Calculated properties

Mn diffusion along the bcc Mo Σ3[1-10](111) STGB by RPBE (remark: the same calculation in r2SCAN missed its lab check) -> Em(Mn_Mo–V_Mo) along [1-10] 1.53 eV, Em(Mn_Mo–V_Mo) along [11-2] 1.53 eV, Mn interstitial/interstitialcy migration energy, [1-10] direction 2.02 eV, Mn interstitial/interstitialcy migration energy, [11-2] direction 2.02 eV